1. LuLaTe6, 2D form, under an in-plane biaxial strain of -2.4%: GGA-PBE D(E) averaged from about 0.2 eV below to about 0.2 eV above E_F 0.223 states/eV per atom, strain energy 15.34 meV per atom, mean normal membrane stress (tension positive) -4.883 N/m
2. ordered Ba0.5Ca0.5RuO3 [I-42m], lattice fixed to that of SrCaRu2O6: GGA-PBEsol D(E) averaged from about 0.2 eV below to about 0.2 eV above E_F 0.602 states/eV per atom, electron spin polarization in an energy window around E_F -5.30 %, largest local magnetic moment (spin contribution) 1.016 μ_B
3. InSn [Pm-3m]: GGA-PBE D(E) averaged from about 0.2 eV below to about 0.2 eV above E_F 0.549 states/eV per atom, average band velocity magnitude at E_F 12.62 10⁵ m/s
4. half-Heusler MgCuSn: r²SCAN D(E) averaged from about 0.2 eV below to about 0.2 eV above E_F 0.331 states/eV per atom, average band velocity magnitude at E_F 10.32 10⁵ m/s, Hill-averaged shear modulus G_H 40.72 GPa, Hill-averaged Young's modulus 103.0 GPa, c11 124.4 GPa, c12 46.92 GPa
5. TiTaAl6 [Cmmm]: GGA-PBE D(E) averaged from about 0.2 eV below to about 0.2 eV above E_F 0.283 states/eV per atom
6. Ni2Cu3Al3 [P-6m2], lattice fixed to that of Pt2Cu3Al3: GGA-PBE D(E) averaged from about 0.2 eV below to about 0.2 eV above E_F 0.539 states/eV per atom
7. Mn2OTe [R-3m]: SCAN (remark: doubtful) D(E) averaged from about 0.2 eV below to about 0.2 eV above E_F 0.147 states/eV per atom
8. SrAgSi3 [I4mm]: WC D(E) averaged from about 0.2 eV below to about 0.2 eV above E_F 0.234 states/eV per atom